DFT results

- c-elemental silicon, Al-B pair (Al_Si–B_Si), spin magnetic moments of 1 and 0 μB in charge states -1 and -2, respectively: DD-r²SCAN (remark: the pair isn't bound at some charges; from an extrapolated curve; such barriers missed their lab check, and real ones can be far lower) E_b (Marcus), electron capture, q = -1 0.59 eV, classical hole trapping barrier from configuration-coordinate potential energy curves, defect charge -2 before capture 0.49 eV, Marcus activation energy for hole capture by the defect in charge state -2 0.23 eV
- Si0.5Ge0.5(100)-(2×1), with one H on each dimer atom, etch step (*Si)2SiH2 → the surface without it + SiH2(g) (SiH2 leaving; once the site has reacted with 1 H2), at the Si that starts bonded to H at 1.49, H at 1.49, Si at 2.35 and Si at 2.35 Å, whose 2.35 Å bond breaks, 1.22 nm² cell: rev-vdW-DF2//r²SCAN+rVV10 (remark: r2SCAN+rVV10 missed its lab check on desorption; one random arrangement of the alloy) reaction energy (products separated) 4.37 eV
- hydroxylated wz-ZnO(0001) with 5.6 bridging OH per nm², reaction O-Sn(NMe2)3* + H2O → O-Sn(NMe2)2(OH)* + HNMe2 (co-reactant's ligand exchange; following O-H* + Sn(NMe2)4 → O-Sn(NMe2)3* + HNMe2; the grafted Sn is bonded to one O and one OH of the surface), 1.08 nm² simulation cell: HSE06-D3(BJ)//r²SCAN+rVV10 (remark: r2SCAN+rVV10 missed its lab check on barriers; a higher saddle may lie on the way; the barrier may be largely the molecule's release from another site; the polar slab has an unscreened field) energy barrier measured from the adsorbed state 1.35 eV, apparent activation energy (TS relative to the separated reactants) 0.07 eV, reverse activation energy from the adsorbed products 1.15 eV
- MoN (space group Pnma), B trapped at a vacancy of Mo, B next to 3 N, including the vacancy's formation, B taken from α-rhombohedral B, removed Mo referred to the pure element: r²SCAN+rVV10 on rescaled r²SCAN geometries (remark: not checked against measurements; the defect's cell may have distorted, which slightly raises its energy) heat of solution without zero-point correction 1.85 eV
- 4H-carborundum, Si-Si pair (Si_C–Si_C), 4H polytype, charge +1, spin 1/2, on the hexagonal site of C and the hexagonal site of C, about Cs symmetry, nucleus: Si with 4 C at 1.86 to 1.89 Å, 3.75 Å from the atom with the most spin, mean of 2 alike: r²SCAN on HSE06 geometries (remark: the isotropic part lacks core polarization) ²⁹Si Fermi contact term -3.26 MHz, ²⁹Si anisotropic hyperfine parameter b (with A∥ = a + 2b) -0.73 MHz
- monoclinic hafnium(IV) oxide, Ba-Nb pair (Ba_Hf–Nb_Hf), charge 0, spin 1/2, about C1 symmetry, nucleus: Hf with 7 O at 2.00 to 2.77 Å, 2.77 Å from the atom with the most spin: r²SCAN on HSE06 geometries (remark: this charge is never the stable one; the isotropic part lacks core polarization) A_iso(¹⁷⁷Hf) -14.2 MHz, axial part (A∥ − A_iso)/2 of the ¹⁷⁷Hf hyperfine tensor 0.28 MHz
- otherwise clean AlN(11-20), reaction N2H4(g) + H* → N2H3* + H2(g) (exchange with a surface group; the molecule's H atom bonds to the surface group's H atom, and the rest of the molecule stays on the surface) at a surface Al atom, computational cell spanning 1.07 nm^2: transition-state theory on rev-vdW-DF2//r²SCAN+rVV10 (remark: not checked against measurements; the barrier may be largely the molecule's release from another site) log10 of the pseudo-first-order rate constant (s⁻¹) for reaction of a free site with the gas at 1 Torr and 1350 °C 4.6, log10 of the pseudo-first-order rate constant (s⁻¹) for reaction of a free site with the gas at 1 Torr and 1600 °C 4.3, log_10 k(1100 °C) for barrier crossing by the adsorbed reactant (k in s⁻¹) 9.1, log_10 k(1350 °C) for barrier crossing by the adsorbed reactant (k in s⁻¹) 9.9, log_10 k(1600 °C) for barrier crossing by the adsorbed reactant (k in s⁻¹) 10.4
- intermetallic Ni2Al3 (space group P-3m1), Cl_i migration, along [001], the slowest diffusion direction: PBEsol + harmonic transition-state theory on rescaled r²SCAN geometries and vibrations (remark: not checked against measurements; the lowest interstitial has a host atom off its site, which may take a high barrier to reach; in the undisturbed crystal it would dissolve less, bind to vacancies much more strongly and perhaps move faster; the barrier for three-dimensional diffusion is at rougher settings; one hop wasn't confirmed by a DFT saddle, so a barrier may be higher; reaching this path from the most stable site may cost more) log₁₀ D (D in m²/s) at 100 °C -47.5, log₁₀ D (D in m²/s) at 400 °C -29.0, log₁₀ D (D in m²/s) at 800 °C -20.4, diffusion activation energy Q (from the slope of the Arrhenius plot at 400 °C) 3.07 eV, log₁₀[D₀/(m² s⁻¹)] at 400 °C -6.0
- hexagonal boron nitride, Be-Be pair (Be_B–Be_B), at the measured lattice, charge +1, spin 3/2, about C1 symmetry, nucleus: N with 2 B at 1.45 Å and 1 Be at 1.66 Å, 2.68 Å from the atom with the most spin: DFT-HSE06 principal component of A(¹⁴N) with the smallest absolute value 0.51 MHz, ¹⁴N principal hyperfine coupling constant (middle by magnitude) -0.60 MHz, ¹⁴N HFC tensor principal value of greatest magnitude 22.9 MHz, core contribution to A_iso(¹⁴N) -8.17 MHz
- gaseous BCl2(iPr-amd)⁺, doublet, cation of: dichloro(N,N'-diisopropylacetamidinato)borane: ωB97X-D3(BJ) E_ZPE 6.878 eV
- amorphous InGaZnO4 with a surface OH density of 6.9 nm⁻², reaction O-H* + InMe2(dmp) → O-InMe(dmp)* + CH4 (first ligand exchange; dmp = 3-dimethylaminopropyl), computational cell spanning 1.16 nm^2: r²SCAN+rVV10 (remark: one patch of a glass that a learned potential made) slab HOMO energy vs. vacuum after reaction (any gas-phase product removed) -5.29 eV, slab LUMO energy relative to vacuum after the reaction step (any gaseous product removed) -3.45 eV, change in outward dipole moment per cell from the pre-reaction to the post-reaction surface (any gaseous product removed) 0.36 e Å
- diamond (carbon), As-C pair (As_C–C_i), charge 0, spin 1/2, about Cs symmetry, nucleus: C with 3 C at 1.40 to 1.45 Å and 1 As at 1.81 Å, 1.4 Å from the atom with the most spin: DD-PBE0 on HSE06 geometries (remark: its atoms moved far from the named sites) ¹³C Fermi contact term a -27.2 MHz, ¹³C anisotropic hyperfine parameter b (A∥ = a + 2b) -1.43 MHz, atomic spin population (Voronoi partitioning) 0.002 electrons
- bare β-Si3N4 (0001) surface, surface Si atom (bonded to 3 N, and to C of the adsorbate; 0.2 Å below the adsorbate-free surface's top heavy atom; one of 2 alike) beside reacted Pt(MeCp)Me3 (split into C9H15Pt (on N and Si) and H (on N)), adsorbed at a surface density of 0.67 × 10¹⁴ per cm²: HSE06 ΔSCF on r²SCAN+rVV10 geometries (remark: its lab check passed, but had no case like this; the surface is metastable, as it has a lower form; other products may be lower) E_B(Si 2p3/2) (adsorbate-free surface E_vac = 0, calibrated to one experimental line) 107.12 eV, Si 2p3/2 BE shift from the substrate signal 0.31 eV
- bond scission CH3OH(a) → CH3O(a) + H(a) on Mo(321) with an ethylbenzene adlayer of 1.2 molecules/nm², 1.67 nm² cell, PhEt: ethylbenzene: rev-vdW-DF2 d(O–H) at the transition state for the bond being cleaved 1.28 Å, TS imaginary mode frequency with a frozen slab (absolute value) 1403 cm⁻¹, transition-state net Bader charge of the adsorbate -0.41 e, ZPE correction to the forward barrier -0.20 eV
- amorphous Ga-Zn oxide (Ga:Zn = 1:1), O atom (neighbours Ga at 1.88 Å (which has 4 O), Ga at 1.88 Å (4 O), Ga at 1.89 Å (4 O); 2.84 Å from the defect) at an O vacancy holding one H (charge +1; as H on metal; the missing O was bonded to 1 Ga and 3 Zn; nearest metals Zn at 2.0 Å, Zn at 2.0 Å, Ga at 2.1 Å, Zn at 2.1 Å and Ga at 3.2 Å): HSE06 on r²SCAN geometries (remark: such values missed their lab check; a learned potential made the glass) C_Q(¹⁷O) 5.81 MHz, electric field gradient asymmetry parameter 0.34
- bixbyite In2O3 (space group Ia-3), C on O's site next to Ga on In's site, in its lowest form at each charge: DD-r²SCAN (remark: not checked against measurements) defect relaxation volume in charge state +4 at E_F = E_VBM 16.3 Å3, defect relaxation volume in charge state +4 at E_F = E_CBM 39.1 Å3, lower bound over defect orientations of the formation energy change per unit tensile biaxial strain in the (001) plane, charge +4, Fermi level at VBM -256 meV/%, maximum dE_f/dε over defect orientations for biaxial tensile strain in the (001) plane, q = +4, E_F at the VBM -62 meV/%, strain sensitivity of the defect formation energy under [110] uniaxial tensile stress, signed minimum over orientations (q = +4, Fermi level at VBM) -119 meV/%, max ∂E_form/∂ε for [110] uniaxial stress, tension positive, maximum taken over orientations, charge state q = +4, ε_F = VBM 13 meV/%
- amorphous ternary oxide containing indium and zinc in a mole ratio of 1 to 1, In atom (bonded to 5 O; to 6 O without the defect; 2.79 Å from the defect) at an O vacancy holding one H (charge +1; as H on metal; the missing O was bonded to 3 In and 1 Zn; nearest metals Zn at 1.8 Å, In at 2.2 Å, In at 2.3 Å, In at 2.8 Å and In at 2.9 Å): DFT-r2SCAN (remark: such values missed their lab check, which had only other elements; a learned potential made the glass) ¹¹⁵In nuclear quadrupole coupling constant (C_Q) 173 MHz, electric field gradient asymmetry parameter 0.15
- free-standing (111) slab of polar orthorhombic (Pca21) Hf0.5Zr0.5O2 with 6 cation layers, polar axis c, Hf and Zr in alternate planes, with 1 × (OH⁻ added on the positive face and H⁺ added on the negative face), doped with 2 La for Hf and 1 O vacancy per 45 Å² cell, dopants in the outermost cation layer at the polarization's positive face: r²SCAN on r²SCAN+rVV10 geometries (remark: the same calculation in r2SCAN+rVV10 missed its lab check; the doped film is only metastable with the dopants in the middle) energy change on moving La from the middle of the film to the given site (negative if favorable) -1.356 eV per La
- Al(CH3CH(CH2)CH3)3 adsorbed on Al/Cu-terminated θ-CuAl2(101): RPBE//rev-vdW-DF2 (remark: the same calculation in rev-vdW-DF2 missed its lab check; some starts fell apart, so it may be short-lived) adsorption energy, with more negative values meaning stronger binding 0.48 eV, energy of formation from Al(s), CH4(g) and H2(g) 10.13 eV
- (101) face of alpha-cristobalite SiO2 carrying 4.9 hydroxyls per square nanometre as single silanols, surface O atom (bonded to H and Si, and to Ga of the adsorbate; donating an H bond to O; level with the adsorbate-free surface's top heavy atom) beside intact adsorbed Ga2Cl6, adsorbed at a surface density of 0.61 × 10¹⁴ per cm²: PBEsol ΔSCF on r²SCAN+rVV10 geometries (remark: its lab check passed, but had no case like this; partly dissociated, with a bond stretched by over 18%) E_B(O 1s) (adsorbate-free surface E_vac = 0, calibrated to one experimental line) 539.87 eV, O 1s BE shift from the substrate signal 1.93 eV
- aqueous equilibrium [Ce(H2O)8]³⁺ + C2F3O2⁻ ⇌ [Ce(C2F3O2)(H2O)8]²⁺, ligand, in any protonation state: trifluoroacetate: PBE0-D3(BJ)/SMD//B3LYP-D4 with 12 explicit outer waters (remark: the same calculation in ωB97M-V/SMD missed its lab check; the method's mean absolute error on like measurements is 3.3 log units) log10 of the stability constant at 25 °C 2.8
- Ir (space group Fm-3m), randomly placed Re atoms on Ir sites, 2.9 per 100 lattice sites: DFT-PBEsol closest Re···Re contact 2.71 Å, smallest separation between any rhenium atom and its nearest iridium neighbour 2.67 Å, closest Ir···Ir contact 2.67 Å
- amorphous oxide with a metal composition of In:Ga:Zn = 5:1:6, H atom (neighbours Zn at 1.71 Å (which has 3 O), In at 1.83 Å (4 O); nearest O at 2.51 and 2.52 Å) at an O vacancy holding one H (charge -1; as H on metal; the missing O was bonded to 2 In and 2 Zn; nearest metals Zn at 1.8 Å, In at 1.9 Å, In at 1.9 Å, Zn at 2.5 Å and Zn at 3.1 Å): HSE06 on r²SCAN geometries (remark: such values missed their lab check, which had only other elements; a learned potential made the glass; the structure isn't a minimum in HSE06; metals trap two of the electrons, and in HSE06 such forms are almost never as stable as charge +1) ²H QCC (C_Q) 0.049 MHz, electric field gradient asymmetry parameter 0.75
- amorphous In-Ga oxide (In:Ga = 2:1), In atom (with a share of the trapped electrons; neighbours O at 2.19, 2.19, 2.20 and 2.23 Å; nearest metal In at 2.77 Å; 4.04 Å from the defect) at interstitial H (charge -1; as a hydroxyl; nearest metals Ga at 2.4 Å, In at 2.7 Å, In at 2.8 Å, Ga at 2.8 Å and In at 3.0 Å): HSE06 ΔSCF on r²SCAN geometries (remark: not checked against measurements; a learned potential made the glass; it may ionize in a larger cell; metals trap two of the electrons, and in HSE06 such forms are almost never as stable as charge +1; without the cell's charged background, about 0.2 eV higher per unit of positive charge) In 3d XPS binding energy shift vs. the mean over In atoms in the defect-free film -0.52 eV
- hydroxylated (001) surface of anatase TiO2 with 4.7 terminal OH groups per nm², O atom (in C4H11O3Ti; bonded to C and Ti, and to Ti of the surface) of the adsorbed product of the step O-Ti(OEt)3* + H2O → O-Ti(OH)(OEt)2* + EtOH (earlier: Ti(OEt)4 monomer binds at O-H and loses OEt as EtOH), adsorbed at a surface density of 0.78 × 10¹⁴ per cm²: r²SCAN+rVV10 (remark: the real surface's full reconstruction is left out; the product may have lower forms) internuclear distance of the oxygen-carbon bond 1.45 Å, internuclear distance of the oxygen-titanium bond 1.98 Å, O–Ti(surf) bond length 2.00 Å, z − z(top heavy atom of the adsorbate-free surface) 0.4 Å
- bare CoSi2(111), ending in a Si-Co-Si trilayer, ordered monolayer of the phosphonic acid C18H39O3P (R-PO(OH)2 → RPO3H* + ½ H2, R = octadecyl), molecular coverage 3.28 nm⁻², 2 per periodic cell: r²SCAN+rVV10 on rev-vdW-DF2 geometries (remark: not checked against measurements) reaction energy per molecule relative to the uncoated surface and gas-phase molecules (negative = favorable) -3.52 eV, surface work function prior to functionalisation 5.34 eV
- bare Co(0001), reaction NMe2* + H* → HNMe2 (ligand's removal by adsorbed hydrogen; following HNMe2 → NMe2* + H*), 0.84 nm² cell: r²SCAN+rVV10 (remark: not checked against measurements) overall reaction energy, products separated 1.31 eV, pre-desorption reaction energy (to adsorbed products) 0.09 eV, energy needed to release the adsorbed product into the gas phase 1.22 eV
- GaP (F-43m) with S on 1.56% of the P sites (3.9×10²⁰ cm⁻³), periodic array of neutral dopants, at the undoped r2SCAN lattice, no spin-orbit coupling: LAK on r²SCAN geometries (remark: the same calculation in HSE06 missed its lab check) theoretical bandgap shift upon doping, measured between the host-like band edges -0.008 eV
- CH3O overlayer on Ti5Si3(0001) with both Si and Ti exposed, periodic surface cell of 1.44 square nanometres: r²SCAN+rVV10//rev-vdW-DF2 (remark: not checked against measurements; run without spin, with rev-vdW-DF2's change with spin added) adsorbate formation energy, averaged over all adsorbates at 6.9/nm², with respect to CH4(g), H2O(g) and H2(g) -0.47 eV, adsorbate formation energy, averaged over all adsorbates at 8.3/nm², with respect to CH4(g), H2O(g) and H2(g) -0.31 eV, adsorbate formation energy, averaged over all adsorbates at 9.0/nm², with respect to CH4(g), H2O(g) and H2(g) -0.16 eV
- Sn solute at the fcc Rh Σ3 (112)[1-10] STGB, replacing Rh, 2.83 solute atoms per nm²: LAK + Landauer transport (remark: the same calculation in r2SCAN missed its lab check on pure metals' clean boundaries; may not be converged) solute contribution to the specific grain boundary resistance 0.135 fΩ m², RA 0.482 fΩ m², mean electron reflection probability 52.9 %, Landauer conductance per unit area 1.098 ×10¹⁵ S/m²
- Zr-on-Si substitution near the interface between an orthorhombic Hf0.5Zr0.5O2(100) overlayer and amorphous SiO2, 1.5 Å from interface 1 in a-SiO2, coordinated by 4 O: DFT-HSE06 (remark: one site in one model) net spin moment, q = -2 0.00 μB, minimum bond length at the Zr atom (Zr–O bond), charge state -2 1.908 Å, net atomic charge on the Zr atom from IAO population analysis, charge state -2 1.52 e
- sixth transition state in the aqueous cleavage of the Si-N bond of Si(NH2)2(OH)-NHSiH3 (a cluster model of silicon nitride) by acid hydrolysis with H3O⁺, 4 further explicit waters, etchant at 1 mol/L, associative path; at this point: Si-N breaks: ωB97M-V/SMD//B3LYP-D4 WBI of the Si–N bond to the leaving group 0.07, IAO charge on the central Si atom 1.83 e, IAO atomic charge on the departing N atom -1.01 e